Calculated properties

compound, symmetry, system, functional, result
Zn₂CdMgSe₄, Cm, "P dopant on a Se site (PSe) (next to 1 Cd, 1 Mg and 2 Zn), 1 out of 16", r²SCAN, calculated largest gap near EF 1.781 eV; calculated HOMO-LUMO energy gap ΔEHL 0.000 eV
NbPbF₆, Fm3̄m, -, PBEsol, bulk modulus 52 GPa